Calculated properties

CuAgAu2In2Al2Te8 in C2 by r²SCAN => energy of mixing from CuAuInAlTe4 and AgAuInAlTe4 in the I-4 structure 2.596 meV/atom